At the r2SCAN+rVV10 level, Sr adatom on free-standing 1L 1H-MoSe2 with a V_Mo + 3V_Se defect complex of adjacent sites, cut from the upper face (adsorbed from below) shows a Bader charge of Sr of 1.48 e, a Hirshfeld moment of Sr of 0.00 μB, a net spin moment of 0.0 μB, a shortest Sr-Se distance of 3.12 Å and a shortest Sr-Mo distance of 3.22 Å. At the DFT (r2SCAN) level, V_O-Sr_Zr in monoclinic ZrO2 (charge -2, on the O site with 3 Zr at 2.05 to 2.16 Å, atom: Sr with 6 O at 2.30 to 2.56 Å, part of the defect) (remark: the vacancy's electrons may be shared out unevenly) shows a Bader charge of Sr (ground state) of 1.52 e.